[SevenNet-l3i5 (machine-learned potential)] Ag₁₅InSn₄ (space group P4/mmm), neutral interstitial indium (Inᵢ), 40-atom supercell, elemental reference states (remark: doubtful: the cell, or its vacuum, may be too small for this result): defect formation energy = 1.75 eV
[r²SCAN+rVV10] Ti₂Rh₉Cu (space group P4/mmm), neutral interstitial hydrogen atom (Hᵢ), 48-atom supercell, elemental reference states (remark: doubtful: it includes the strain energy of another functional's geometry): defect formation energy = -0.12 eV
[HSE06] In5Sn (space group R32), neutral In vacancy (next to 9 In and 3 Sn), 24-atom cell, Sn-rich (remark: doubtful: it includes the strain energy of another functional's geometry): defect formation energy = 0.27 eV
[PBEsol] Si₃CGe₂ (space group C222₁), neutral vacancy on the germanium sublattice (V_{Ge}) (site 2 of 2), 24-atom supercell, elemental reference states: defect formation energy = 2.09 eV